[Sn(C2O4)(OH)2]²⁻(aq), distorted seesaw, singlet, ligand bound by 2 carboxyl O; ligand, in any protonation state: oxalate by ωB97M-V/SMD//B3LYP-D4 with no outer waters => lowest tin–carboxyl oxygen Wiberg bond order 0.16, largest tin–carboxyl oxygen Wiberg bond order 0.34, lowest Sn–OH Wiberg bond index 0.54, maximum Sn–OH Wiberg bond index 0.59